First-principles data

Formula & Case & Method & Remark & Result \\
\hline
clean (111) surface of copper & reaction Ru(EtCp)2 → Ru(EtCp)* + EtCp* (Ru(EtCp)2 = bis(ethylcyclopentadienyl)ruthenium) at a full inhibitor layer of butyltrihydroxysilane (bound by Si(nBu)(OH)3 → SiC4H11O3* + ½ H2; 5.4 per nm²), supercell area 1.48 nm², p_gas = 10 Pa & transition-state theory on optB88-vdW//r²SCAN+rVV10 & not checked against measurements; a surface atom is drawn up, over an unknown barrier; from a constrained structure, not a true saddle; the final products' energy is unknown; the reference layer relaxed to a lower form; with estimated vibrations & log10 of the net rate per site in s⁻¹ at 150 °C, for this reaction in the absence of competing ones -43.1; log10 of the net rate per site in s⁻¹ at 250 °C, for this reaction in the absence of competing ones -35.0; log10 of the net rate per site in s⁻¹ at 350 °C, for this reaction in the absence of competing ones -29.4 \\
amorphous Al2O3 with 7.2 OH per nm² & reaction MoF6 → MoF5* + F* at a full inhibitor layer of butylphosphonic acid (bound by BuPO3H2 + OH* → PC4H10O3* + H2O; 5.4 per nm²), 1.11 nm² cell, gas at 10 Pa & transition-state theory on r²SCAN+rVV10 & not checked against measurements; from a constrained structure, not a true saddle; one patch of a glass that a learned potential made; the final products' energy is unknown; the reference layer relaxed to a lower form; the slab has a lower form; with estimated vibrations & log10 of the net rate per site in s⁻¹ at 250 °C, for this reaction in the absence of competing ones -49.8; log10 of the net rate per site in s⁻¹ at 400 °C, for this reaction in the absence of competing ones -39.0; log10 of the net rate per site in s⁻¹ at 550 °C, for this reaction in the absence of competing ones -32.1 \\
clean (110) surface of molybdenum & reaction C11H19O2* + H2 → Hthd + H* at a full inhibitor layer of 2,2,6,6-tetramethyl-3,5-heptanedione (enol) (bound by Hthd → C11H19O2* + ½ H2; 1.3 per nm²), supercell area 1.54 nm², p_gas = 10 Pa & transition-state theory on rev-vdW-DF2//r²SCAN+rVV10 & r2SCAN+rVV10 missed its lab check on layers' densities and losses; a bond of the adsorbed molecule is much longer than in the gas; a higher saddle may lie on the way & log10 of the net rate per site in s⁻¹ at 150 °C, for this reaction in the absence of competing ones -24.5; log10 of the net rate per site in s⁻¹ at 250 °C, for this reaction in the absence of competing ones -18.0; log10 of the net rate per site in s⁻¹ at 350 °C, for this reaction in the absence of competing ones -13.6; log10 of the net rate per site in s⁻¹ at 450 °C, for this reaction in the absence of competing ones -10.5 \\
amorphous HfO2 with an OH density of 6.7 nm⁻² and an adsorbed O-Ru(dmpd)* left by O-H* + Ru(dmpd)2 with loss of Hdmpd & reaction Ru(dmpd)* + H2 → RuH(dmpd)* + H* (with that H on an atom that held the fragment), supercell area 1.19 nm², p_gas = 10 Pa & transition-state theory on rev-vdW-DF2//r²SCAN+rVV10 & not checked against measurements; one patch of a glass that a learned potential made; the precursor's own reaction is doubtful; the product can fall back, so it assumes a further step that takes 1 s; the product is barely a minimum & log10 of the net rate per site in s⁻¹ at 150 °C, for this reaction in the absence of competing ones -18.8; log10 of the net rate per site in s⁻¹ at 250 °C, for this reaction in the absence of competing ones -17.2; log10 of the net rate per site in s⁻¹ at 350 °C, for this reaction in the absence of competing ones -16.2; log10 of the net rate per site in s⁻¹ at 450 °C, for this reaction in the absence of competing ones -15.5 \\
clean (111) surface of rhodium & reaction C4H9S* → C4H9* + S* at a full inhibitor layer of butanethiol (bound by BuSH → C4H9S* + ½ H2; 7.0 per nm²), cell footprint 0.99 nm² & transition-state theory on r²SCAN+rVV10 & this method missed its lab check on layers' densities and losses; a lower path may exist; r2SCAN+rVV10's magnetism here may be an artefact; the loss may only thin the layer; the product can fall back, so it assumes a further step that takes 1 s; the products may lie far above their lowest places; with estimated vibrations & log10 of the net rate per site in s⁻¹ at 150 °C, for this reaction in the absence of competing ones -15.7; log10 of the net rate per site in s⁻¹ at 250 °C, for this reaction in the absence of competing ones -12.8; log10 of the net rate per site in s⁻¹ at 350 °C, for this reaction in the absence of competing ones -10.9; log10 of the net rate per site in s⁻¹ at 450 °C, for this reaction in the absence of competing ones -9.5 \\
bare c-TaN(100) (distorted) & reaction MoO2Cl2 → MoO2Cl* + Cl* at a full inhibitor layer of pyridine (bound by pyridine → C5H4N* + ½ H2; 5.2 per nm²), less one molecule per cell,, supercell area 1.54 nm², p_gas = 10 Pa & transition-state theory on r²SCAN+rVV10 & not checked against measurements; a lower path may exist; from a constrained structure, not a true saddle; the ideal slab's distortion is peculiar to this cell; the product can fall back, so it assumes a further step that takes 1 s; the top may be a constrained point on the way into the layer; with estimated vibrations & log10 of the net rate per site in s⁻¹ at 250 °C, for this reaction in the absence of competing ones -10.0; log10 of the net rate per site in s⁻¹ at 400 °C, for this reaction in the absence of competing ones -4.3; log10 of the net rate per site in s⁻¹ at 550 °C, for this reaction in the absence of competing ones -1.5 \\
bare Ru(0001) & reaction C3H7O* + H2 → iPrOH + H* at a full inhibitor layer of isopropanol (bound by iPrOH → C3H7O* + ½ H2; 3.8 per nm²), 1.57 nm² cell, gas at 10 Pa & transition-state theory on rev-vdW-DF2//r²SCAN+rVV10 & r2SCAN+rVV10 missed its lab check on layers' densities and losses; a lower path may exist; the adsorbed molecule has a nearly broken bond; the loss may only thin the layer & log10 of the net rate per site in s⁻¹ at 150 °C, for this reaction in the absence of competing ones -0.7; log10 of the net rate per site in s⁻¹ at 250 °C, for this reaction in the absence of competing ones 0.0; log10 of the net rate per site in s⁻¹ at 350 °C, for this reaction in the absence of competing ones 0.5; log10 of the net rate per site in s⁻¹ at 450 °C, for this reaction in the absence of competing ones 0.8 \\
amorphous WO3 with 4.1 OH per nm² (a model of tungsten's native oxide), carrying the product of O-H* + RuCp2 → O-Ru(C5H5)* + CpH & reaction Ru(C5H5)* + H2 → RuH(C5H5)* + H* (with that H on an atom that held the fragment), supercell area 1.46 nm², p_gas = 10 Pa & transition-state theory on optB88-vdW//r²SCAN+rVV10 & not checked against measurements; one patch of a glass that a learned potential made; the path was followed in a higher electronic state; the precursor's own reaction is doubtful; the product can fall back, so it assumes a further step that takes 1 s & log10 of the net rate per site in s⁻¹ at 150 °C, for this reaction in the absence of competing ones -22.4; log10 of the net rate per site in s⁻¹ at 250 °C, for this reaction in the absence of competing ones -20.1; log10 of the net rate per site in s⁻¹ at 350 °C, for this reaction in the absence of competing ones -18.6; log10 of the net rate per site in s⁻¹ at 450 °C, for this reaction in the absence of competing ones -17.5 \\
clean (110) surface of tungsten & reaction SiH2I2 → SiH2I* + I* at a full inhibitor layer of butanethiol (bound by BuSH → C4H9S* + ½ H2; 6.1 per nm²), less one molecule per cell,, supercell area 1.48 nm², p_gas = 10 Pa & transition-state theory on rev-vdW-DF2//r²SCAN+rVV10 & not checked against measurements; a product has no bond to the surface, and might desorb; from a constrained structure, not a true saddle; other bonds change too; the inhibitors move aside, over an unknown barrier; the reference layer relaxed to a lower form; the top may be a constrained point on the way into the layer; with estimated vibrations & log10 of the net rate per site in s⁻¹ at 250 °C, for this reaction in the absence of competing ones -1.9; log10 of the net rate per site in s⁻¹ at 400 °C, for this reaction in the absence of competing ones -1.7; log10 of the net rate per site in s⁻¹ at 550 °C, for this reaction in the absence of competing ones -1.5 \\
bare β-Mo2N(001) & reaction SiMe3(NMe2) → C5H14NSi* + H* (by C-H scission, on the surface's metal atoms; SiMe3(NMe2) = (dimethylamino)trimethylsilane), supercell area 1.44 nm², p_gas = 10 Pa & transition-state theory on rev-vdW-DF2//r²SCAN+rVV10 & this method missed its lab check on sticking probabilities; assumes that the H is carried off; its electronic state is in doubt; r2SCAN+rVV10's magnetism here may be an artefact; the slab has a lower form & log10 of the net rate per site in s⁻¹ at 150 °C, for this reaction in the absence of competing ones 4.4; log10 of the net rate per site in s⁻¹ at 250 °C, for this reaction in the absence of competing ones 4.3; log10 of the net rate per site in s⁻¹ at 350 °C, for this reaction in the absence of competing ones 3.8; log10 of the net rate per site in s⁻¹ at 450 °C, for this reaction in the absence of competing ones 3.0 \\
clean TiN(100) & reaction Hf(MeCp)2Me2 → Hf(MeCp)Me2* + MeCp* (Hf(MeCp)2Me2 = dimethylbis(methylcyclopentadienyl)hafnium), supercell area 1.78 nm², p_gas = 10 Pa & transition-state theory on rev-vdW-DF2//r²SCAN+rVV10 & this method missed its lab check on sticking probabilities; the product can fall back, so it assumes a further step that takes 1 s; with estimated vibrations & log10 of the net rate per site in s⁻¹ at 150 °C, for this reaction in the absence of competing ones -8.5; log10 of the net rate per site in s⁻¹ at 250 °C, for this reaction in the absence of competing ones -9.8; log10 of the net rate per site in s⁻¹ at 350 °C, for this reaction in the absence of competing ones -10.7; log10 of the net rate per site in s⁻¹ at 450 °C, for this reaction in the absence of competing ones -11.4 \\
clean (001) surface of C54-type TiSi2 & reaction Hf(NMe2)4 → C8H23HfN4* + H* (by C-H scission; Hf(NMe2)4 = tetrakis(dimethylamido)hafnium) at a full inhibitor layer of ethanol (bound by EtOH → C2H5O* + H*; 5.1 per nm²), less one molecule per cell,, supercell area 1.57 nm², p_gas = 10 Pa & transition-state theory on rev-vdW-DF2//r²SCAN+rVV10 & not checked against measurements; a lower path may exist; a product has no bond to the surface, and might desorb; assumes that the H is carried off; the inhibitors move aside, over an unknown barrier; the slab has a lower form; with estimated vibrations & log10 of the net rate per site in s⁻¹ at 150 °C, for this reaction in the absence of competing ones -20.2; log10 of the net rate per site in s⁻¹ at 250 °C, for this reaction in the absence of competing ones -17.7; log10 of the net rate per site in s⁻¹ at 350 °C, for this reaction in the absence of competing ones -16.0 \\
clean (0001) surface of cobalt & reaction Ru(cymene)(chd) → Ru(cymene)* + chd* (Ru(cymene)(chd) = (1,3-cyclohexadiene)(p-cymene)ruthenium), supercell area 1.47 nm², p_gas = 10 Pa & transition-state theory on rev-vdW-DF2//r²SCAN+rVV10 & this method missed its lab check on sticking probabilities; a lower, reacted state exists & log10 of the net rate per site in s⁻¹ at 150 °C, for this reaction in the absence of competing ones 1.7; log10 of the net rate per site in s⁻¹ at 250 °C, for this reaction in the absence of competing ones 1.2; log10 of the net rate per site in s⁻¹ at 350 °C, for this reaction in the absence of competing ones 0.8; log10 of the net rate per site in s⁻¹ at 450 °C, for this reaction in the absence of competing ones 0.6 \\
Si0.5Ge0.5(100)(2×1) at 1 ML Cl coverage (one Cl on each dimer atom) & reaction Cl* + PH2(tBu) → H* + PH(tBu)Cl (PH2(tBu) = (tert-butyl)phosphine), supercell area 1.22 nm², p_gas = 10 Pa & transition-state theory on r²SCAN+rVV10 & this method missed its lab check on sticking probabilities; a lower path may exist; a lower, reacted state exists; one random arrangement of the alloy; with estimated vibrations & log10 of the net rate per site in s⁻¹ at 150 °C, for this reaction in the absence of competing ones -22.9; log10 of the net rate per site in s⁻¹ at 250 °C, for this reaction in the absence of competing ones -18.5; log10 of the net rate per site in s⁻¹ at 350 °C, for this reaction in the absence of competing ones -15.5; log10 of the net rate per site in s⁻¹ at 450 °C, for this reaction in the absence of competing ones -13.3 \\
a-SiO2 with a surface OH coverage of 4.1 per nm² & reaction C10H23Si* + H2O → C10H24OSi + H* at a full inhibitor layer of (dimethylamino)dimethyl(octyl)silane (bound by SiMe2(nOct)(NMe2) + H* → SiC10H23* + C2H7N; 2.8 per nm²), supercell area 1.45 nm², p_gas = 10 Pa & transition-state theory on rev-vdW-DF2//r²SCAN+rVV10 & r2SCAN+rVV10 missed its lab check on layers' densities and losses; one patch of a glass that a learned potential made; the reference surface relaxed to a lower form; the slab has a lower form & log10 of the net rate per site in s⁻¹ at 150 °C, for this reaction in the absence of competing ones -9.3; log10 of the net rate per site in s⁻¹ at 250 °C, for this reaction in the absence of competing ones -7.6; log10 of the net rate per site in s⁻¹ at 350 °C, for this reaction in the absence of competing ones -6.5; log10 of the net rate per site in s⁻¹ at 450 °C, for this reaction in the absence of competing ones -5.6 \\
Si(100)-(2×1):NH2,H (one pair per dimer, NH2 confined to one side of the dimer row) & reaction [C4H9S]* + Hf(NMe2)4 → NMe2* + [C4H9S]Hf(NMe2)3 (Hf(NMe2)4 = tetrakis(dimethylamido)hafnium) at a full inhibitor layer of butanethiol (bound by BuSH + NH2* → C4H9S* + NH3; 3.4 per nm²), supercell area 1.18 nm², p_gas = 10 Pa & transition-state theory on ωB97M-V//r²SCAN+rVV10 & not checked against measurements; with estimated vibrations & log10 of the net rate per site in s⁻¹ at 150 °C, for this reaction in the absence of competing ones -22.1; log10 of the net rate per site in s⁻¹ at 250 °C, for this reaction in the absence of competing ones -18.9; log10 of the net rate per site in s⁻¹ at 350 °C, for this reaction in the absence of competing ones -16.7 \\
NH2/NH-terminated amorphous Si3N4 (4.3 NH2/nm², 4.3 NH/nm²) & reaction N-H* + Ru(EtCp)2 → N-Ru(EtCp)* + EtCpH (Ru(EtCp)2 = bis(ethylcyclopentadienyl)ruthenium) at a full inhibitor layer of phenol (bound by phenol → C6H5O* + H*; 1.7 per nm²), supercell area 1.16 nm², p_gas = 10 Pa & transition-state theory on r²SCAN+rVV10 & not checked against measurements; its edge-sharing tetrahedra may be unusually reactive; one patch of a glass that a learned potential made; the slab has a lower form; with estimated vibrations & log10 of the net rate per site in s⁻¹ at 150 °C, for this reaction in the absence of competing ones -21.0; log10 of the net rate per site in s⁻¹ at 250 °C, for this reaction in the absence of competing ones -17.3; log10 of the net rate per site in s⁻¹ at 350 °C, for this reaction in the absence of competing ones -14.7 \\
ZnO(0001) (wurtzite, hydroxylated, bridging OH 5.6/nm²) & reaction HfCp(NMe2)3 → Hf(C5H5)(NMe2)2* + NMe2* (HfCp(NMe2)3 = (cyclopentadienyl)tris(dimethylamido)hafnium), supercell area 1.08 nm², p_gas = 10 Pa & transition-state theory on optB88-vdW//r²SCAN+rVV10 & r2SCAN+rVV10 missed its lab check on sticking probabilities; a lower, reacted state exists; includes a rearrangement of the surface; the adsorbed molecule has a nearly broken bond; the polar slab has an unscreened field; the product can fall back, so it assumes a further step that takes 1 s; the saddle may be that of another motion; with estimated vibrations & log10 of the net rate per site in s⁻¹ at 150 °C, for this reaction in the absence of competing ones 1.7; log10 of the net rate per site in s⁻¹ at 250 °C, for this reaction in the absence of competing ones 1.2; log10 of the net rate per site in s⁻¹ at 350 °C, for this reaction in the absence of competing ones -0.9; log10 of the net rate per site in s⁻¹ at 450 °C, for this reaction in the absence of competing ones -3.5 \\